Simulation summary

Q: What does LAK on r2SCAN geometries give for an O atom (bonded to 2 In and 2 Zn; 3.06 Å from the defect) at an O vacancy holding two H (charge +2; as one H on metal and a hydroxyl; the missing O was bonded to 3 In; nearest metals In at 2.1 Å, In at 2.2 Å, In at 2.9 Å, Zn at 3.5 Å and In at 3.6 Å) in amorphous In-Zn-O with In:Zn = 1:5 (remark: such values missed their lab check; a learned potential made the glass)?
A: The ¹⁷O quadrupolar coupling constant C_Q is -3.37 MHz.

Q: What does r2SCAN with semicore states give for an O atom (bonded to 2 Ga and 2 Zn at 1.87 to 2.06 Å) in am-InGaZnO4 (defect-free, quenched sample 8) (remark: such values missed their lab check; a learned potential made the glass; the sign means little, as η is near 1)?
A: The ¹⁷O quadrupolar coupling constant C_Q is -2.61 MHz.

Task: estimate the r²SCAN result for an O atom (bonded to 1 In, 1 Ga and 1 Zn; 2.71 Å from the defect) at an O vacancy holding one H (charge +1; as H on metal; the missing O was bonded to 2 Ga and 1 Zn; nearest metals Ga at 1.8 Å, Zn at 1.9 Å, Ga at 2.6 Å, Ga at 2.7 Å and Ga at 3.7 Å) in a-InGaZnO (In:Ga:Zn = 2:1:1) (remark: such values missed their lab check; a learned potential made the glass).
Answer: ¹⁷O quadrupolar coupling constant C_Q 5.11 MHz and quadrupole asymmetry parameter η 0.22

Q: What does LAK on r2SCAN geometries give for an O atom (bonded to 2 In and 2 Zn; to 2 In and 1 Zn without the defect; 3.50 Å from the defect) at an O vacancy holding one H (charge +1; as H on metal; the missing O was bonded to 2 In and 2 Zn; nearest metals Zn at 2.0 Å, In at 2.2 Å, Zn at 2.2 Å, In at 2.3 Å and Ga at 3.7 Å) in amorphous In-Ga-Zn oxide (In:Ga:Zn = 5:1:6) (remark: such values missed their lab check; a learned potential made the glass)?
A: The ¹⁷O quadrupolar coupling constant C_Q is -3.18 MHz.

Q: What does HSE06 on r2SCAN geometries give for an O atom (bonded to 1 In, 1 Ga and 2 Zn; 3.99 Å from the defect) at interstitial H (charge -1; as a hydroxyl; nearest metals Ga at 2.5 Å, In at 2.5 Å, In at 2.6 Å, In at 2.7 Å and Zn at 2.8 Å) in a-InGaZnO (In:Ga:Zn = 1:1:4) (remark: such values missed their lab check; a learned potential made the glass; it may ionize in a larger cell; metals trap two of the electrons, and in HSE06 such forms are almost never as stable as charge +1; includes a lasting rearrangement of the glass)?
A: The ¹⁷O quadrupolar coupling constant C_Q is 2.07 MHz.

Q: What does HSE06 on r2SCAN geometries give for an O atom (bonded to 1 Ga and 2 Zn; 3.83 Å from the defect) at an O vacancy (charge +2; the missing O was bonded to 1 In, 1 Ga and 2 Zn; nearest metals Zn at 2.4 Å, Zn at 2.4 Å, Ga at 2.6 Å, Zn at 3.3 Å and Ga at 3.4 Å) in a-InGaZnO (In:Ga:Zn = 1:1:2) (remark: such values missed their lab check; a learned potential made the glass; includes a lasting rearrangement of the glass)?
A: The ¹⁷O quadrupolar coupling constant C_Q is 5.13 MHz.

Task: estimate the r²SCAN result for an O atom (bonded to 3 Ga at 1.86 to 1.97 Å) in am-Ga2O3 (defect-free, quenched sample 1) (remark: such values missed their lab check; a learned potential made the glass).
Answer: ¹⁷O quadrupolar coupling constant C_Q 3.75 MHz and quadrupole asymmetry parameter η 0.73

Q: What does HSE06 on r2SCAN geometries give for an O atom (bonded to 2 In and 1 Zn; 2.60 Å from the defect) at an O vacancy (charge +2; the missing O was bonded to 4 In; nearest metals In at 2.2 Å, In at 2.4 Å, In at 2.4 Å, In at 2.4 Å and Zn at 3.6 Å) in a-InGaZnO (In:Ga:Zn = 5:1:3) (remark: such values missed their lab check; a learned potential made the glass)?
A: The ¹⁷O quadrupolar coupling constant C_Q is 5.22 MHz.

Q: What does r²SCAN give for an O atom (bonded to 1 In, 1 Ga and 1 Zn; 3.57 Å from the defect) at an O vacancy (charge +2; the missing O was bonded to 1 In, 1 Ga and 1 Zn; nearest metals Zn at 2.2 Å, In at 2.2 Å, Ga at 2.3 Å, Zn at 3.3 Å and In at 3.4 Å) in a-InGaZnO (In:Ga:Zn = 4:2:3) (remark: such values missed their lab check; a learned potential made the glass)?
A: The ¹⁷O quadrupolar coupling constant C_Q is 2.73 MHz and the quadrupole asymmetry parameter η is 0.68.

Q: What does HSE06 on r2SCAN geometries give for an O atom (bonded to 4 In; 3.00 Å from the defect) at interstitial H (charge +1; as a hydroxyl; nearest metals In at 2.9 Å, In at 2.9 Å, In at 2.9 Å, In at 3.1 Å and In at 3.1 Å) in amorphous In2O3 (remark: such values missed their lab check; a learned potential made the glass)?
A: The ¹⁷O quadrupolar coupling constant C_Q is 3.24 MHz.

Q: What does r²SCAN give for an O atom (bonded to 4 In; 2.76 Å from the defect) at an O vacancy holding one H (charge +1; as H on metal; the missing O was bonded to 2 In, 1 Ga and 1 Zn; nearest metals Zn at 2.0 Å, In at 2.1 Å, Ga at 2.3 Å, In at 2.5 Å and Zn at 3.2 Å) in amorphous In-Ga-Zn oxide (In:Ga:Zn = 3:1:2) (remark: such values missed their lab check; a learned potential made the glass)?
A: The ¹⁷O quadrupolar coupling constant C_Q is 3.93 MHz and the quadrupole asymmetry parameter η is 0.47.

Task: estimate the LAK on r2SCAN geometries result for an O atom (bonded to 1 In, 2 Ga and 1 Zn at 1.91 to 2.34 Å) in a-InGaZnO (In:Ga:Zn = 1:3:2) (defect-free, quenched sample 4) (remark: such values missed their lab check; a learned potential made the glass; the sign means little, as η is near 1).
Answer: ¹⁷O quadrupolar coupling constant C_Q -2.03 MHz

Task: estimate the LAK on r2SCAN geometries result for an O atom (bonded to 4 In; 2.79 Å from the defect) at an O vacancy (charge 0; the missing O was bonded to 3 In and 1 Ga; nearest metals In at 2.1 Å, In at 2.1 Å, Ga at 2.2 Å, In at 2.4 Å and In at 2.6 Å) in a-InGaZnO (In:Ga:Zn = 3:1:1) (remark: such values missed their lab check; a learned potential made the glass; it may ionize in a larger cell).
Answer: ¹⁷O quadrupolar coupling constant C_Q 2.36 MHz

Task: estimate the LAK on r2SCAN geometries result for an O atom (of a hydroxyl; neighbours In at 2.09 Å (which has 5 O), In at 2.17 Å (6 O); H at 0.980 Å; 0.98 Å from the defect) at interstitial H (charge +1; as a hydroxyl; nearest metals Zn at 2.3 Å, In at 2.6 Å, In at 2.8 Å, In at 2.9 Å and Zn at 3.2 Å) in amorphous In-Zn-O with In:Zn = 1:2 (remark: such values missed their lab check; a learned potential made the glass; the sign means little, as η is near 1).
Answer: ¹⁷O quadrupolar coupling constant C_Q 6.05 MHz and quadrupole asymmetry parameter η 0.92

Task: estimate the HSE06 on r2SCAN geometries result for an O atom (bonded to 2 In and 2 Zn at 1.95 to 2.31 Å) in a-InGaZnO (In:Ga:Zn = 2:1:2) (defect-free, quenched sample 4) (remark: such values missed their lab check; a learned potential made the glass).
Answer: ¹⁷O quadrupolar coupling constant C_Q 3.53 MHz

Task: estimate the LAK on r2SCAN geometries result for an O atom (of a hydroxyl; neighbours Ga at 2.06 Å (which has 5 O), In at 2.25 Å (5 O); H at 0.980 Å; 0.98 Å from the defect) at interstitial H (charge -1; as a hydroxyl; nearest metals Ga at 2.5 Å, In at 2.6 Å, Ga at 2.8 Å, In at 3.2 Å and In at 3.3 Å) in amorphous In-Ga-O with In:Ga = 1:1 (remark: such values missed their lab check; a learned potential made the glass; metals trap two of the electrons, and in HSE06 such forms are almost never as stable as charge +1).
Answer: ¹⁷O quadrupolar coupling constant C_Q -5.39 MHz and quadrupole asymmetry parameter η 0.56